Simulation summary

[r2SCAN] barium hafnium oxide Ba₂HfO₄ (I4/mmm, no. 139): m_e* = 0.56 m₀
[r2SCAN+rVV10] ZnIn₄SeS₄ (R3m, no. 160): m_e* = 0.20 m₀
[r2SCAN+rVV10] cesium silver palladium iodide Cs₂AgPdI₅ (Pmm2, no. 25): m_e* = 0.31 m₀
[r2SCAN] spinel cadmium orthosilicate: m_e* = 0.30 m₀
[r2SCAN] zinc beryllium sulfide Zn₃BeS₄ (Pmm2, no. 25): m_e* = 0.27 m₀
[r2SCAN] thallium lutetium oxide TlLuO₂ (R-3m, no. 166): m_e* = 0.54 m₀
[r2SCAN] gallium aluminum oxide GaAlO₃ (R-3, no. 148): m_e* = 0.35 m₀
[r2SCAN+D4] MoSeS (P-6m2): m_e* = 0.63 m₀
[r2SCAN] CuIn₂Ge₂P₅ (C2, no. 5): m_e* = 0.20 m₀
[r2SCAN] octalithium plumbate (R-3, no. 148): m_e* = 0.78 m₀
[r2SCAN+rVV10] molybdenum rhenium selenide MoRe₂Se₄ (P-1, no. 2): m_e* = 1.41 m₀
[r2SCAN] Ba3PbS4 (I4/mmm): m_e* = 0.34 m₀
[r2SCAN+rVV10] Cu2ICl (P-3m1): m_e* = 0.28 m₀
[r2SCAN] cesium indium chromium iodide Cs₂InCrI₆ (Fm-3m, no. 225): m_e* = 2.47 m₀
[r2SCAN+rVV10] Cs2AgBiBr6 (Fm-3m): m_e* = 0.30 m₀
[r2SCAN] LiCaAs (Pnma): m_e* = 0.52 m₀
[r2SCAN] ZrSe₂S (P2₁/m, no. 11): m_e* = 0.30 m₀
[r2SCAN] Li₂Ge₄O₉ (Pca2₁, no. 29): m_e* = 0.43 m₀
[r2SCAN] Sr₂AlSbO₆ (R3, no. 146): m_e* = 0.45 m₀
[r2SCAN] strontium magnesium nitride SrMg₂N₂ (P-3m1, no. 164): m_e* = 0.39 m₀
[r2SCAN] germanous chloride (C2/c, no. 15): m_e* = 0.61 m₀
[r2SCAN+D4] bismuth(III) chloride (R-3c, no. 167): m_e* = 0.57 m₀
[r2SCAN+D4] LiGe2Cl3 (P-3m1): m_e* = 0.08 m₀
[r2SCAN+rVV10] cesium manganese tin chloride Cs₂MnSnCl₆ (P4/mmm, no. 123): m_e* = 0.63 m₀
[r2SCAN+rVV10] lithium barium silver arsenide LiBa₂AgAs₂ (P-6m2, no. 187): m_e* = 0.42 m₀
[r2SCAN] cubic perovskite thallium cadmium trifluoride: m_e* = 0.62 m₀
[r2SCAN] strontium zinc oxide SrZn₂O₃ (Cmc2₁, no. 36): m_e* = 0.33 m₀
[r2SCAN] tin(II) oxide (Pca2₁, no. 29): m_e* = 0.50 m₀
[r2SCAN+rVV10] mercury aluminum oxide HgAl₂O₄ (Fd-3m, no. 227): m_e* = 0.27 m₀
[r2SCAN+rVV10] Mn₂SeS (R-3m, no. 166): m_e* = 1.45 m₀
[r2SCAN] HgAs₂O₆ (P-31m, no. 162): m_e* = 0.23 m₀
[r2SCAN] barium tantalum nitride Ba₂TaN₃ (C2/c, no. 15): m_e* = 0.91 m₀